Simulation summary

[PBEsol] Au-doped Cu(111) with 0.25 ML Au substituted in the surface layer (remark: the added element's arrangement is assumed): work function = 5.06 eV